Simulation summary

Task: estimate the r²SCAN result for Ni3Pd3Ge2As in P-62m.
Answer: electron-phonon resistivity at 300 K 13.7 μΩ cm

Q: What does r²SCAN give for Pd2PrSi2 in I4/mmm?
A: The electron-phonon resistivity at 300 K is 14.4 μΩ cm.

Task: estimate the GGA-PBEsol result for TcMoTi2 in Fm-3m.
Answer: electron-phonon resistivity at 300 K 15.1 μΩ cm

Task: estimate the r²SCAN result for GaInNi3S2 in R-3m.
Answer: electron-phonon resistivity at 300 K 25.2 μΩ cm

Q: What does r²SCAN give for Ba3Al2Sn2 in Immm?
A: The electron-phonon resistivity at 300 K is 96.6 μΩ cm.

Q: What does r²SCAN give for YCuSi in P63/mmc?
A: The electron-phonon resistivity at 300 K is 45.7 μΩ cm.

Q: What does r²SCAN give for ZrTa2Tc2Os in P-3m1?
A: The electron-phonon resistivity at 300 K is 4.6 μΩ cm.

Q: What does r²SCAN give for Ta5As4 in I4/m?
A: The electron-phonon resistivity at 300 K is 47.6 μΩ cm.